{"formula": "gaseous MoCl2(OH)", "case": "name: dichloro(hydroxo)molybdenum", "xc": "binary-encounter-Bethe (BEB) theory on G0W0 levels//ωB97X-D3(BJ)", "remark": "not checked against measurements", "k_iz (Maxwellian, T_e = 2 eV) [m³/s]": 3.9e-16, "k_iz (Maxwellian, T_e = 3 eV) [m³/s]": 3.2e-15, "k_iz (Maxwellian, T_e = 5 eV) [m³/s]": 2e-14, "k_iz (Maxwellian, T_e = 10 eV) [m³/s]": 1e-13}